Relaxed structures from a DFT study of interstitial Cu at the Zn core of the 30° Shockley partial in ZnSe (F-43m)

They can include metastable forms and reference structures, such as a clean host or a free molecule. Learned potentials proposed many of the starting structures, and made any amorphous part.

The defect in the perfect supercell (CuSe288Zn288), relaxed in r2SCAN:
577
Lattice="20.8208 -19.63 0 20.8208 19.63 0 0 0 16.0279" pbc="T T T"
Se 36.998 -4.078 0.027
Zn 4.649 -3.27 0.002
Zn 0.011 0.012 0.007
Zn 18.513 6.522 0.001
Se 18.518 8.987 0.01
Zn 13.873 9.8 0.007
Se 20.831 12.261 0.007
Zn 16.168 13.047 0.041
Se 23.148 15.533 0.01
Zn 18.536 16.396 0.041
Zn 19.668 -16.351 2.002
Se 19.666 -13.902 2
Se 26.605 -13.906 2
Zn 15.038 -13.083 2
Zn 21.98 -13.084 2.001
Se 15.039 -10.632 2
Se 21.978 -10.633 2
Se 28.916 -10.636 2
Zn 10.414 -9.815 2
Zn 17.352 -9.814 2
Zn 24.291 -9.816 2
Se 10.414 -7.362 2
Se 17.352 -7.362 2
Se 24.29 -7.363 2
Se 31.227 -7.365 2.001
Zn 33.535 -6.554 2.01
Zn 12.728 -6.544 2
Zn 19.665 -6.544 2
Zn 26.601 -6.545 2
Se 5.792 -4.092 2.004
Se 12.727 -4.091 2
Se 19.665 -4.091 2
Se 26.602 -4.091 2
Se 33.528 -4.097 2
Zn 8.107 -3.272 2.001
Zn 15.04 -3.274 2
Zn 21.977 -3.274 2
Zn 28.911 -3.271 2.001
Se 1.162 -0.815 2.003
Se 8.1 -0.819 2
Se 15.039 -0.82 2
Se 21.979 -0.82 2
Se 28.917 -0.819 2
Se 35.859 -0.8 2
Zn 3.481 0.004 2.002
Zn 10.415 -0.002 2
Zn 17.353 -0.005 2
Zn 24.291 -0.003 2
Zn 31.225 0.004 2.003
Zn 38.178 0.013 2.01
Se 3.473 2.455 2
Se 10.412 2.452 2
Se 17.353 2.45 2
Se 24.293 2.451 2
Se 31.231 2.455 2
Se 38.173 2.459 2.001
Zn 5.788 3.272 2.001
Zn 12.726 3.266 2
Zn 19.667 3.262 2.001
Zn 26.605 3.27 2
Zn 33.541 3.277 2.001
Se 12.724 5.722 2.001
Se 19.669 5.718 2.003
Se 26.607 5.723 2
Se 33.546 5.728 2
Zn 8.097 6.54 2.001
Zn 15.037 6.531 2.002
Zn 21.983 6.534 2.001
Zn 28.92 6.542 2
Se 15.037 8.99 2.003
Se 21.984 8.992 2.002
Se 28.921 8.996 2
Zn 10.405 9.809 2.002
Zn 17.346 9.799 2.01
Zn 24.3 9.809 2.001
Se 17.359 12.261 2.01
Se 24.298 12.265 2.002
Zn 19.674 13.08 2.01
Zn 26.615 13.084 2.001
Se 19.675 15.535 2.01
Zn 21.99 16.368 2.01
Zn 35.795 -3.227 2.102
Se 20.823 -17.174 4.004
Zn 23.139 -16.355 4.004
Se 16.195 -13.902 4.003
Se 23.135 -13.904 4.003
Zn 18.509 -13.083 4.004
Zn 25.449 -13.087 4.004
Se 11.57 -10.632 4.003
Se 18.509 -10.632 4.003
Se 25.447 -10.634 4.003
Zn 13.883 -9.814 4.003
Zn 20.822 -9.814 4.003
Zn 27.759 -9.818 4.004
Se 13.883 -7.362 4.003
Se 20.821 -7.362 4.003
Se 27.759 -7.364 4.004
Zn 9.26 -6.544 4.004
Zn 16.196 -6.544 4.003
Zn 23.133 -6.545 4.003
Zn 30.068 -6.546 4.005
Se 9.259 -4.091 4.004
Se 16.196 -4.091 4.003
Se 23.134 -4.092 4.003
Se 30.068 -4.092 4.004
Se 37.025 -4.097 4.012
Zn 4.637 -3.27 4.005
Zn 11.573 -3.273 4.004
Zn 18.509 -3.274 4.003
Zn 25.444 -3.273 4.003
Zn 32.372 -3.269 4.011
Se 4.631 -0.818 4.004
Se 11.57 -0.82 4.003
Se 18.509 -0.82 4.003
Se 25.448 -0.82 4.003
Se 32.387 -0.818 4.004
Se 39.333 -0.815 4.006
Zn 0.008 0.008 4.008
Zn 6.947 0 4.004
Zn 13.883 -0.004 4.003
Zn 20.822 -0.005 4.004
Zn 27.758 0 4.004
Zn 34.693 0.014 4.011
Se 20.824 2.449 4.004
Se 6.942 2.453 4.003
Se 13.882 2.451 4.004
Se 27.762 2.452 4.003
Se 34.702 2.46 4.004
Zn 9.256 3.269 4.004
Zn 16.196 3.264 4.004
Zn 23.136 3.267 4.004
Zn 30.073 3.273 4.004
Zn 37.015 3.279 4.005
Se 9.254 5.723 4.003
Se 16.196 5.721 4.004
Se 23.138 5.722 4.004
Se 30.076 5.725 4.003
Zn 11.566 6.537 4.004
Zn 18.509 6.533 4.005
Zn 25.452 6.539 4.004
Zn 32.389 6.546 4.003
Se 11.565 8.993 4.004
Se 18.512 8.991 4.005
Se 25.453 8.994 4.004
Zn 13.876 9.805 4.008
Zn 20.826 9.807 4.005
Zn 27.767 9.812 4.004
Se 13.879 12.263 4.006
Se 20.827 12.264 4.006
Se 27.766 12.266 4.004
Zn 16.187 13.074 4.011
Zn 23.144 13.084 4.005
Se 23.141 15.538 4.005
Zn 18.516 16.369 4.011
Zn 19.667 -16.353 6.007
Se 19.665 -13.903 6.007
Se 26.605 -13.906 6.007
Zn 15.038 -13.083 6.007
Zn 21.979 -13.085 6.007
Se 15.039 -10.632 6.007
Se 21.978 -10.633 6.007
Se 28.917 -10.635 6.007
Zn 10.414 -9.815 6.007
Zn 17.352 -9.814 6.007
Zn 24.29 -9.816 6.007
Se 10.414 -7.362 6.007
Se 17.352 -7.361 6.007
Se 24.29 -7.363 6.007
Se 31.229 -7.365 6.007
Zn 12.728 -6.544 6.007
Zn 19.665 -6.544 6.007
Zn 26.601 -6.545 6.007
Zn 33.536 -6.546 6.007
Se 5.789 -4.092 6.007
Se 12.727 -4.091 6.007
Se 19.665 -4.091 6.007
Se 26.601 -4.092 6.007
Se 33.544 -4.091 6.007
Zn 8.104 -3.272 6.007
Zn 15.041 -3.274 6.007
Zn 21.977 -3.274 6.007
Zn 28.909 -3.271 6.007
Zn 35.852 -3.267 6.006
Se 1.162 -0.818 6.007
Se 8.101 -0.819 6.007
Se 15.039 -0.82 6.007
Se 21.979 -0.821 6.007
Se 28.917 -0.819 6.007
Se 35.859 -0.817 6.007
Zn 3.478 0.003 6.007
Zn 10.415 -0.002 6.007
Zn 17.353 -0.005 6.007
Zn 24.291 -0.003 6.007
Zn 31.226 0.003 6.007
Zn 38.17 0.009 6.007
Se 3.473 2.454 6.007
Se 10.412 2.452 6.007
Se 17.353 2.45 6.007
Se 24.293 2.451 6.007
Se 31.232 2.454 6.007
Se 38.173 2.457 6.007
Zn 5.788 3.272 6.007
Zn 12.726 3.266 6.007
Zn 19.666 3.264 6.007
Zn 26.605 3.269 6.007
Zn 33.541 3.279 6.007
Se 12.725 5.722 6.007
Se 19.668 5.72 6.007
Se 26.608 5.723 6.007
Se 33.546 5.729 6.007
Zn 8.097 6.54 6.007
Zn 15.037 6.534 6.007
Zn 21.982 6.536 6.007
Zn 28.92 6.542 6.007
Se 15.039 8.991 6.007
Se 21.982 8.993 6.007
Se 28.922 8.995 6.007
Zn 10.407 9.81 6.007
Zn 17.351 9.805 6.007
Zn 24.297 9.81 6.007
Se 17.355 12.263 6.006
Se 24.297 12.266 6.007
Zn 19.669 13.083 6.007
Zn 26.612 13.085 6.007
Se 19.671 15.538 6.006
Zn 21.987 16.361 6.007
Se 20.823 -17.174 8.01
Zn 23.139 -16.355 8.009
Se 16.195 -13.902 8.01
Se 23.135 -13.904 8.01
Zn 18.509 -13.083 8.01
Zn 25.449 -13.087 8.01
Se 11.57 -10.632 8.01
Se 18.508 -10.632 8.01
Se 25.447 -10.634 8.01
Zn 13.883 -9.814 8.01
Zn 20.822 -9.814 8.01
Zn 27.759 -9.818 8.01
Se 13.883 -7.362 8.01
Se 20.821 -7.362 8.01
Se 27.759 -7.364 8.01
Zn 9.26 -6.544 8.01
Zn 16.196 -6.544 8.01
Zn 23.133 -6.545 8.01
Zn 30.068 -6.546 8.008
Se 9.259 -4.091 8.009
Se 16.196 -4.091 8.011
Se 23.134 -4.092 8.011
Se 30.068 -4.092 8.009
Se 37.026 -4.098 8.001
Zn 4.637 -3.27 8.008
Zn 11.573 -3.273 8.01
Zn 18.509 -3.274 8.01
Zn 25.444 -3.273 8.011
Zn 32.372 -3.269 8.002
Se 4.631 -0.818 8.01
Se 11.57 -0.82 8.01
Se 18.509 -0.82 8.01
Se 25.448 -0.82 8.01
Se 32.387 -0.818 8.01
Se 39.333 -0.815 8.008
Zn 0.008 0.008 8.006
Zn 6.947 0 8.01
Zn 13.883 -0.004 8.01
Zn 20.822 -0.005 8.01
Zn 27.758 0 8.01
Zn 34.693 0.014 8.002
Se 20.824 2.449 8.009
Se 6.943 2.453 8.01
Se 13.882 2.451 8.01
Se 27.762 2.452 8.01
Se 34.702 2.46 8.009
Zn 9.257 3.269 8.01
Zn 16.196 3.264 8.01
Zn 23.136 3.267 8.01
Zn 30.073 3.273 8.01
Zn 37.015 3.279 8.008
Se 9.254 5.723 8.01
Se 16.196 5.721 8.01
Se 23.138 5.722 8.009
Se 30.076 5.725 8.01
Zn 11.566 6.537 8.009
Zn 18.509 6.533 8.008
Zn 25.452 6.539 8.01
Zn 32.389 6.546 8.01
Se 11.565 8.993 8.01
Se 18.512 8.991 8.008
Se 25.453 8.994 8.009
Zn 13.876 9.805 8.006
Zn 20.826 9.807 8.008
Zn 27.767 9.812 8.01
Se 13.879 12.263 8.008
Se 20.827 12.264 8.007
Se 27.766 12.266 8.009
Zn 16.187 13.074 8.002
Zn 23.144 13.084 8.008
Se 23.141 15.538 8.008
Zn 18.517 16.369 8.002
Zn 35.794 -3.227 9.909
Zn 19.668 -16.351 10.012
Se 19.666 -13.902 10.014
Se 26.605 -13.906 10.014
Zn 15.038 -13.083 10.013
Zn 21.98 -13.084 10.013
Se 15.039 -10.632 10.014
Se 21.978 -10.633 10.014
Se 28.916 -10.636 10.014
Zn 10.414 -9.815 10.014
Zn 17.352 -9.814 10.014
Zn 24.291 -9.815 10.014
Se 10.414 -7.362 10.014
Se 17.352 -7.362 10.014
Se 24.29 -7.363 10.014
Se 31.227 -7.365 10.013
Zn 33.535 -6.555 10.003
Zn 12.728 -6.544 10.014
Zn 19.665 -6.544 10.014
Zn 26.601 -6.545 10.013
Se 5.792 -4.092 10.01
Se 12.727 -4.091 10.014
Se 19.665 -4.091 10.014
Se 26.602 -4.091 10.014
Se 33.528 -4.097 10.014
Zn 8.107 -3.272 10.013
Zn 15.04 -3.274 10.014
Zn 21.977 -3.274 10.014
Zn 28.911 -3.271 10.013
Se 1.162 -0.815 10.01
Se 8.1 -0.819 10.014
Se 15.039 -0.82 10.014
Se 21.979 -0.82 10.014
Se 28.917 -0.819 10.014
Se 35.859 -0.8 10.014
Zn 3.481 0.004 10.012
Zn 10.415 -0.002 10.014
Zn 17.353 -0.005 10.014
Zn 24.291 -0.003 10.014
Zn 31.224 0.004 10.011
Zn 38.178 0.013 10.003
Se 3.473 2.455 10.013
Se 10.412 2.452 10.014
Se 17.353 2.45 10.014
Se 24.293 2.451 10.014
Se 31.231 2.455 10.014
Se 38.173 2.459 10.013
Zn 5.788 3.272 10.013
Zn 12.726 3.266 10.013
Zn 19.667 3.262 10.013
Zn 26.605 3.27 10.014
Zn 33.541 3.277 10.013
Se 12.724 5.722 10.013
Se 19.669 5.718 10.01
Se 26.607 5.723 10.013
Se 33.546 5.728 10.014
Zn 8.097 6.54 10.013
Zn 15.037 6.531 10.012
Zn 21.983 6.534 10.013
Zn 28.92 6.542 10.014
Se 15.037 8.99 10.011
Se 21.984 8.992 10.011
Se 28.921 8.996 10.013
Zn 10.405 9.809 10.012
Zn 17.346 9.799 10.003
Zn 24.3 9.809 10.012
Se 17.359 12.26 10.003
Se 24.298 12.265 10.011
Zn 19.674 13.08 10.004
Zn 26.615 13.084 10.012
Se 19.675 15.535 10.003
Zn 21.991 16.368 10.003
Se 20.824 -17.171 12.017
Zn 23.14 -16.353 12.016
Se 16.195 -13.902 12.017
Se 23.136 -13.903 12.017
Zn 18.509 -13.083 12.017
Zn 25.45 -13.086 12.017
Se 11.569 -10.633 12.017
Se 18.509 -10.632 12.017
Se 25.447 -10.634 12.017
Zn 13.883 -9.814 12.017
Zn 20.822 -9.814 12.017
Zn 27.759 -9.817 12.017
Se 13.883 -7.362 12.017
Se 20.821 -7.362 12.017
Se 27.759 -7.363 12.017
Zn 9.26 -6.544 12.017
Zn 16.196 -6.544 12.017
Zn 23.133 -6.545 12.017
Zn 30.068 -6.546 12.016
Se 9.258 -4.091 12.017
Se 16.196 -4.091 12.017
Se 23.134 -4.091 12.017
Se 30.069 -4.092 12.017
Se 36.998 -4.078 11.986
Zn 4.649 -3.27 12.012
Zn 11.572 -3.273 12.017
Zn 18.509 -3.274 12.017
Zn 25.445 -3.273 12.017
Zn 32.371 -3.263 12.017
Se 4.631 -0.818 12.017
Se 11.57 -0.82 12.017
Se 18.509 -0.82 12.017
Se 25.448 -0.82 12.017
Se 32.384 -0.815 12.017
Se 39.331 -0.804 12.017
Zn 0.011 0.012 12.006
Zn 6.948 0 12.017
Zn 13.883 -0.004 12.017
Zn 20.822 -0.005 12.017
Zn 27.758 0 12.017
Zn 34.687 0.013 12.017
Se 6.942 2.453 12.017
Se 13.882 2.451 12.017
Se 20.823 2.45 12.017
Se 27.762 2.453 12.017
Se 34.701 2.459 12.017
Zn 9.257 3.269 12.017
Zn 16.196 3.263 12.017
Zn 23.136 3.266 12.017
Zn 30.073 3.273 12.017
Zn 37.014 3.279 12.016
Se 9.253 5.723 12.017
Se 16.196 5.721 12.017
Se 23.138 5.721 12.017
Se 30.076 5.725 12.017
Zn 11.565 6.535 12.016
Zn 18.513 6.522 12.012
Zn 25.452 6.538 12.017
Zn 32.389 6.546 12.017
Se 11.564 8.992 12.017
Se 18.518 8.987 12.003
Se 25.453 8.993 12.016
Zn 13.873 9.8 12.007
Zn 20.838 9.8 12.017
Zn 27.768 9.812 12.017
Se 13.868 12.261 12.017
Se 20.832 12.261 12.006
Se 27.766 12.266 12.017
Zn 16.168 13.047 11.972
Zn 23.154 13.075 12.017
Se 23.148 15.533 12.003
Zn 18.536 16.396 11.972
Zn 19.668 -16.352 14.021
Se 19.666 -13.902 14.021
Se 26.605 -13.904 14.021
Zn 15.038 -13.083 14.021
Zn 21.98 -13.084 14.021
Se 15.039 -10.632 14.021
Se 21.978 -10.633 14.021
Se 28.917 -10.635 14.021
Zn 10.414 -9.815 14.021
Zn 17.352 -9.814 14.021
Zn 24.291 -9.816 14.021
Se 10.414 -7.362 14.021
Se 17.352 -7.362 14.021
Se 24.29 -7.363 14.021
Se 31.226 -7.365 14.021
Zn 12.728 -6.544 14.021
Zn 19.665 -6.544 14.021
Zn 26.601 -6.545 14.021
Zn 33.53 -6.55 14.021
Se 5.789 -4.091 14.021
Se 12.727 -4.091 14.021
Se 19.665 -4.091 14.021
Se 26.602 -4.092 14.021
Se 33.531 -4.095 14.021
Zn 8.106 -3.272 14.021
Zn 15.04 -3.274 14.021
Zn 21.977 -3.274 14.021
Zn 28.91 -3.271 14.021
Zn 35.805 -3.234 14.021
Se 1.161 -0.8 14.021
Se 8.1 -0.819 14.021
Se 15.039 -0.82 14.021
Se 21.979 -0.82 14.021
Se 28.916 -0.819 14.021
Se 35.858 -0.804 14.021
Zn 3.488 0.012 14.021
Zn 10.415 -0.003 14.021
Zn 17.353 -0.005 14.021
Zn 24.291 -0.003 14.021
Zn 31.222 0.006 14.021
Zn 38.172 0.016 14.021
Se 3.474 2.459 14.021
Se 10.411 2.451 14.021
Se 17.353 2.45 14.021
Se 24.293 2.451 14.021
Se 31.231 2.456 14.021
Se 38.173 2.46 14.021
Zn 5.79 3.274 14.021
Zn 12.725 3.263 14.021
Zn 19.666 3.263 14.021
Zn 26.605 3.269 14.021
Zn 33.541 3.278 14.021
Se 12.72 5.719 14.021
Se 19.667 5.721 14.021
Se 26.607 5.723 14.021
Se 33.546 5.728 14.021
Zn 8.098 6.541 14.021
Zn 15.032 6.522 14.021
Zn 21.983 6.532 14.021
Zn 28.92 6.542 14.021
Se 15.023 8.987 14.021
Se 21.985 8.991 14.021
Se 28.921 8.996 14.021
Zn 17.352 9.677 14.021
Zn 10.406 9.809 14.021
Zn 24.303 9.806 14.021
Se 17.352 12.227 14.021
Se 24.3 12.263 14.021
Zn 19.72 13.048 14.021
Zn 26.617 13.085 14.021
Cu 17.359 14.721 14.019
Se 19.706 15.553 14.021
Zn 22.11 16.404 14.021
Se 20.824 -17.171 16.025
Zn 23.14 -16.353 16.026
Se 16.195 -13.902 16.024
Se 23.136 -13.903 16.025
Zn 18.509 -13.083 16.025
Zn 25.449 -13.086 16.025
Se 11.569 -10.633 16.024
Se 18.509 -10.632 16.024
Se 25.447 -10.634 16.024
Zn 13.883 -9.814 16.024
Zn 20.822 -9.814 16.024
Zn 27.759 -9.817 16.025
Se 13.883 -7.362 16.024
Se 20.821 -7.362 16.024
Se 27.759 -7.363 16.024
Zn 9.26 -6.544 16.024
Zn 16.196 -6.544 16.024
Zn 23.133 -6.545 16.024
Zn 30.068 -6.546 16.026
Se 9.258 -4.091 16.024
Se 16.196 -4.091 16.024
Se 23.134 -4.091 16.024
Se 30.069 -4.092 16.024
Zn 11.572 -3.273 16.024
Zn 18.509 -3.274 16.024
Zn 25.445 -3.273 16.024
Zn 32.371 -3.263 16.025
Se 4.631 -0.818 16.025
Se 11.569 -0.82 16.024
Se 18.509 -0.82 16.024
Se 25.448 -0.82 16.024
Se 32.384 -0.815 16.024
Se 39.331 -0.804 16.024
Zn 6.948 0 16.025
Zn 13.883 -0.004 16.024
Zn 20.822 -0.005 16.024
Zn 27.758 0 16.025
Zn 34.687 0.012 16.024
Se 6.942 2.453 16.025
Se 13.882 2.451 16.025
Se 20.823 2.45 16.024
Se 27.762 2.453 16.024
Se 34.702 2.459 16.024
Zn 9.257 3.269 16.025
Zn 16.196 3.263 16.025
Zn 23.136 3.266 16.024
Zn 30.073 3.273 16.025
Zn 37.014 3.279 16.026
Se 9.253 5.723 16.025
Se 16.196 5.721 16.025
Se 23.138 5.721 16.025
Se 30.076 5.725 16.024
Zn 11.565 6.535 16.026
Zn 25.452 6.538 16.024
Zn 32.389 6.546 16.024
Se 11.564 8.992 16.025
Se 25.453 8.993 16.025
Zn 20.837 9.8 16.025
Zn 27.768 9.812 16.024
Se 13.868 12.261 16.024
Se 27.766 12.266 16.025
Zn 23.154 13.075 16.025
